Computed values

1. Ra2ZnTeO6 (No. 166): DD-r²SCANH with spin-orbit coupling excess of the least direct gap over the band gap by DD-r2SCANH 0.03 eV
2. Li2Mo3S4 (No. 2): r²SCAN shear modulus 43 GPa, Young's modulus 107 GPa
3. Na2ZrSnS4 (No. 13): r²SCAN+rVV10 formation energy -1.40 eV per atom
4. CoPtP (No. 31): r²SCAN volume 13.0 Å³ per atom
5. Ag3TaS4 (No. 215): HSE06 calculated least direct gap 3.38 eV, calculated band gap with spin-orbit coupling 2.66 eV, density 4.51 g/cm³, energy above competing phases -63 meV/atom
6. Mo3S8 (P3m1), start: r²SCAN: G0W0 from r²SCAN least direct gap by G0W0 from r2SCAN 1.99 eV, excess of the least direct gap over the band gap by G0W0 from r2SCAN 0.00 eV
7. LiZn2InSeS3 (P2/m): HSE06 calculated band gap 2.56 eV
8. Cs6Pt5 (No. 148), (21-31) surface: r²SCAN (remark: perhaps lowered by a distortion) surface energy 0.33 J/m²
9. K2Sn2O3 (No. 53): r²SCAN+rVV10 formation energy -1.63 eV per atom
10. ScNi3Cu2 (P63mc): r²SCAN shear modulus 61 GPa, Young's modulus 162 GPa
11. CuIn2AsSe2 (I-4m2): r²SCAN+rVV10 bulk modulus 63 GPa
12. KYH4 (No. 166): r²SCAN net magnetic moment 0.00 μB per atom
13. Hf2Se3 (No. 194): r²SCAN+rVV10 volume 23.4 Å³ per atom
14. Ag2HgGeTeSe3 (No. 8), (111) surface: r²SCAN+rVV10 surface energy 0.39 J/m²
15. PtInPb (No. 216): r²SCAN density 12.08 g/cm³, energy above competing phases 24 meV/atom, cohesive energy 4.04 eV/atom, states at Fermi level 0.34 per eV per atom
16. Ba5Nb3O13 (P63/m): r²SCAN shear modulus 23 GPa, Young's modulus 61 GPa